BaMoF6 (R-3m, No. 166) / PET-OMat-S (machine-learned potential) (remark: doubtful: the cell is unstable against strain in DFT) / C11 65.32 GPa / C12 43.68 GPa / C13 24.87 GPa / C33 91.65 GPa / C44 2.36 GPa
Ag3Sn (Imm2, No. 44), (1 0 0) facet, film thickness 7.8 Å / HSE06 / density of electronic states g(E) within roughly 0.2 eV on either side of the Fermi level 0.267 states/eV per atom
monoclinic barium orthotitanate, Er_Ti defect, substituted fraction x = 1/4 / MVS / net spin magnetisation per cell 4 Bohr magnetons / largest local magnetic moment (spin contribution) 3.851 Bohr magnetons
CaCu3Si4O12 (Im-3, No. 204) / r2SCAN / bulk elastic modulus 277 GPa
Fe5Al (C2/m, No. 12), Ni_Fe defect (next to 8 Fe), substituted fraction x = 1/20 / r2SCAN / unit-cell edge length a 4.011 angstrom / b 12.01 angstrom / lattice parameter c 2.993 angstrom / doped-site bond distance d_avg, averaged over the 8 nearest neighbours 2.495 angstrom / relative variation of the volume per atom -0.028 %
Y3AlC (Pm-3m, No. 221), B_C defect, substituted fraction x = 1/8 / r²SCAN+D3(BJ)-ATM / ΔE_sub 1.9 eV
Y5SnTe4 (I4/m) / vdW-DF3-opt2 / density of electronic states g(E) within roughly 0.4 eV on either side of the Fermi level 0.486 states/eV per atom
MoCo2 (P63/mmc) / PBEsol / density of electronic states g(E) within roughly 0.4 eV on either side of the Fermi level 1.526 states/eV per atom / polycrystalline shear modulus in the Voigt-Reuss-Hill approximation 138.9 GPa / E_VRH 361.0 GPa / C11 521.0 GPa / C12 199.8 GPa / C13 180.1 GPa